Simulation summary

crystal; case; functional; remark; energy required for removal at the least strongly held site found, any ligands being taken from the surface [eV]
β-Si3N4(0001) surface bearing 6.0 NH2 and 6.0 NH per nm², with 1.3 HCl per nm² adsorbed; removal of one surface atom as NH3(g), simulation cell with a 1.50 nm² cross-section parallel to the surface; rev-vdW-DF2//r2SCAN+rVV10; "not checked against measurements; an upper bound"; 0.82
H-passivated Si(110) (one H per top Si atom) in which 7.2 H/nm² have been swapped for Cl; removal of one surface atom as SiCl2(g), simulation cell with a 1.25 nm² cross-section parallel to the surface; HSE06//r2SCAN+rVV10; "not checked against measurements; an upper bound"; 3.52
Cl-adsorbed Mo(100) (θ = 20.2 Cl/nm², initially adsorbate-free surface); removal of one surface atom as MoCl4(g), simulation cell with a 0.79 nm² cross-section parallel to the surface; rev-vdW-DF2//r2SCAN+rVV10; "not checked against measurements; a rebuilt layer, which a real surface needn't reach; an upper bound; its electronic state is in doubt; r2SCAN+rVV10's magnetism here may be an artefact"; 1.44
restructured clean m-HfO2(001) after substituting 2 Cl for each of 5.7 O atoms per nm²; removal of one surface atom as HfCl4(g), simulation cell with a 1.05 nm² cross-section parallel to the surface; RPBE//r2SCAN+rVV10; "not checked against measurements; a rebuilt layer, which a real surface needn't reach; an upper bound"; 0.67
Si0.5Ge0.5(100)-(2×1) with one H on each dimer atom, after exchanging 3.3 H per nm² for F; removal of one surface atom as SiF(g), simulation cell with a 1.23 nm² cross-section parallel to the surface; RPBE//r2SCAN+rVV10; "not checked against measurements; an upper bound; one random arrangement of the alloy"; 4.54
AlN(10-10), with one NH2 on each top Al and one H on each top N, after adsorbing 1.1 HF per nm²; removal of one surface atom as NH3(g), simulation cell with a 0.93 nm² cross-section parallel to the surface; HSE06//r2SCAN+rVV10; "not checked against measurements; an upper bound"; 0.19
N-adsorbed Cu(111) (θ = 4.6 N/nm², initially adsorbate-free surface); removal of one surface atom as Cu(g), simulation cell with a 0.66 nm² cross-section parallel to the surface; rev-vdW-DF2//r2SCAN+rVV10; "not checked against measurements; a rebuilt layer, which a real surface needn't reach; an upper bound"; 4.05
rearranged variant of OH/a-InGaZnO4 after 6.9 Cl-for-OH substitutions per nm²; removal of one surface atom as InCl3(g), simulation cell with a 1.16 nm² cross-section parallel to the surface; r2SCAN+rVV10; "not checked against measurements; a rebuilt layer, which a real surface needn't reach; an upper bound; one patch of a glass that a learned potential made"; 3.88
wurtzite ZnO(0001), hydroxylated (5.6 bridging OH nm⁻²), after HF uptake of 5.5 nm⁻²; removal of one surface atom as ZnF2(g), simulation cell with a 1.08 nm² cross-section parallel to the surface; HSE06//r2SCAN+rVV10; "not checked against measurements; a rebuilt layer, which a real surface needn't reach; an upper bound; the polar slab has an unscreened field"; 3.68
a-SiO2 (free OH termination) + 4.1 HCl(ads)/nm² in a rearranged geometry; removal of one surface atom as H2O(g), simulation cell with a 1.45 nm² cross-section parallel to the surface; r2SCAN+rVV10; "not checked against measurements; a rebuilt layer, which a real surface needn't reach; an upper bound; one patch of a glass that a learned potential made"; 0.64
S-adsorbed Ir(111) (θ = 3.9 S/nm², initially adsorbate-free surface); removal of one surface atom as Ir(g), simulation cell with a 0.76 nm² cross-section parallel to the surface; r2SCAN+rVV10; "not checked against measurements; an upper bound"; 9.46
hydroxylated (0001) face of hexagonal-phase La2O3 in a rearranged configuration with OH, after adsorbing 3.3 molecules of HCl per square nanometer; removal of one surface atom as H2O(g), simulation cell with a 1.20 nm² cross-section parallel to the surface; r2SCAN+rVV10; "not checked against measurements; a rebuilt layer, which a real surface needn't reach; an upper bound"; 1.52